Computed values

compound  space group  system  method  remark  result
Al3AgTi2  P3m1, No. 156  Hf at the Ti position (HfTi) (site 2 of 2), 1/8 substitution  r2SCAN+SOC  doubtful: it includes the strain energy of another functional's geometry  substitution energy 0.22 eV
NbCuK2Se4(100)  Fddd, No. 70  7.1 Å slab  DFT-PBEsol  doubtful: a missing or small moment may come from starting with too little spin, or none  work function Φ 3.88 eV
SnPdS4  P-1, No. 2  -  HSE06+D3(BJ)  -  computed bandgap 0.99 eV
Ni3PdPt2(11-20)  P3m1, No. 156  5.3 Å slab  DFT-HSE06  -  magnetization M 0.70 μ_B/atom
ordered YTe0.5S0.5  R3m, No. 160  I at the Te position (ITe), 1/13 substitution  HSEsol  doubtful: the average over energy may be far from the value at the Fermi level itself, and can even change the other way  density of electronic states g(E) within roughly 0.4 eV on either side of the Fermi level 0.314 states/eV per atom
InGeO3  P-31m, No. 162  -  DFT-HSE06  -  mean atomic volume 14.6 Å³/atom
ordered Cd0.5Hg0.5Sn0.5Si0.5P2  Ama2, No. 40  -  optB88-vdW  doubtful: it includes the strain energy of another functional's geometry  energy relative to the composition-weighted average of Hg2SnSiP4 and Cd2SnSiP4 in their Ama2 forms 1.742 meV atom⁻¹
CoRh4V4(001)  I4/mmm, No. 139  3.6 Å slab  DFT-HSE06  -  work function Φ 4.46 eV
BiPd2(10-10)  P-62m, No. 189  6.7 Å slab  DFT-PBEsol  doubtful: the k-mesh, or the interpolation on it, may be too coarse  work function Φ 4.47 eV
ZnCu2I4  I-42m, No. 121  -  DFT-HSE06  -  formation energy from the elements -0.61 eV/atom
RuFrF6(11-20)  R-3m, No. 166  12.2 Å slab  DFT-PBEsol  -  magnetization M 0.38 μ_B/atom
HfZr2TiO8  Imm2  (010) surface, 10.1 Å film  DFT-HSE06  doubtful: a label or description may not fit the structure that was computed  EA 4.47 eV
Al3Zn  C2/m, No. 12  -  WC  -  density of electronic states g(E) within roughly 0.2 eV on either side of the Fermi level 0.366 states/eV per atom; avg. Fermi velocity vF 11.05 10⁵ m/s
ordered La2S0.5Se2.5  Immm, No. 71  -  DFT-PBEsol  doubtful  direction-averaged hole mass mh (harmonic mean) 0.698 m_0
B2 FeCo  Pm-3m, No. 221  Pb at the Fe position (PbFe), 1/16 substitution  BLYP  -  density of electronic states g(E) within roughly 0.4 eV on either side of the Fermi level 0.916 states/eV per atom; spin polarization near the Fermi level -65.40 %; total spin moment ms of the cell 66.52 Bohr magnetons; maximum site-projected spin moment 2.687 Bohr magnetons
Sb3Se2  R-3m, No. 166  I at the Se position (ISe), 1/14 substitution  HISS  -  density of electronic states g(E) within roughly 0.4 eV on either side of the Fermi level 0.381 states/eV per atom